When Cu2N6Re3 [P63/mcm, #193] is calculated with r2SCAN meta-GGA, the largest atomic moment is 0.20 μB, the magnetisation is 0.00 T, the size of the spin polarisation at Fermi level is 0.00 % and the lead of parallel spins over the best other order is -8 meV per magnetic atom.

When CoIrNi2Pt4Rh2 [P4mm, #99] is calculated with DFT (PBEsol) (remark: the magnetic order is undecided), the largest atomic moment is 1.92 μB, the magnetisation is 0.00 T, the size of the spin polarisation at Fermi level is 0.00 % and the lead of parallel spins over the best other order is -2 meV per magnetic atom.

When CdCoO3 [Pnma] is calculated with r2SCAN meta-GGA, the largest atomic moment is 1.99 μB, the magnetisation is 0.00 T and the lead of parallel spins over the best other order is -55 meV per magnetic atom.

We ran r2SCAN meta-GGA on Mg2Fe3Ni9P7 [P21/m] and found that its largest atomic moment is 2.60 μB, its magnetisation is 0.00 T, its size of the spin polarisation at Fermi level is 0.00 % and its lead of parallel spins over the best other order is -52 meV per magnetic atom.

We ran r2SCAN+U+rVV10 on Co2O3 [I-4m2, #119] and found that its largest atomic moment is 2.68 μB, its magnetisation is 0.00 T and its lead of parallel spins over the best other order is -299 meV per magnetic atom.

When MnPd15S16 [I-4, #82] is calculated with r2SCAN meta-GGA, the largest atomic moment is 4.07 μB, the magnetisation is 0.00 T and the lead of parallel spins over the best other order is -5 meV per magnetic atom.

When Al16LiS16Te8 [Cm, #8] is calculated with r2SCAN meta-GGA (remark: the magnetic order is undecided), the largest atomic moment is 0.11 μB and the magnetisation is 0.01 T.

When Ni8Si [I4/mmm, #139] is calculated with r2SCAN meta-GGA, the largest atomic moment is 0.58 μB, the magnetisation is 0.48 T, the size of the spin polarisation at Fermi level is 46 % and the lead of parallel spins over the best other order is 25 meV per magnetic atom.